NaB6C (space group Amm2) by r2SCAN meta-GGA -> G_Hill 183.7 GPa, VRH Young's modulus 418.1 GPa, highest Γ-point phonon frequency of the simulation cell 1477 1/cm, VRH Poisson's ratio 0.138, speed of sound (longitudinal, polycrystalline) 13.01 km s⁻¹, transverse sound velocity v_t of the polycrystalline aggregate 8.431 km s⁻¹
CdZnCaTeO6 (space group R3) by SevenNet-0 (machine-learned potential) -> G_Hill 47.55 GPa, VRH Young's modulus 126.3 GPa, c11 202.2 GPa, c12 111.6 GPa, c13 80.35 GPa, c33 165.0 GPa